water-solvated [MoO2(C6H5O3)(OH)(H2O)] complex, distorted octahedral, singlet, ligand bound by 1 carbonyl O and 1 phenolic O; ligand, in any protonation state: maltolate; B3LYP-D4/C-PCM with no outer waters; bond length from Mo to the ligand's phenolic O: 2.014 Å; bond length from Mo to the ligand's carbonyl O: 2.235 Å; bond length from Mo to oxo: 1.709 Å; bond length from Mo to hydroxide: 1.909 Å; bond length from Mo to water: 2.453 Å
water-solvated [MoO2(C6H5O2)2] complex, distorted octahedral, singlet, ligand bound by 2 phenolic O and 2 phenolic OH, protonated at coordinated phenolic O ×2; ligand, in any protonation state: catecholate; B3LYP-D4/C-PCM with no outer waters; bond length from Mo to the ligand's phenolic O: 1.944 Å; bond length from Mo to the ligand's phenolic OH: 2.391 Å; bond length from Mo to oxo: 1.703 Å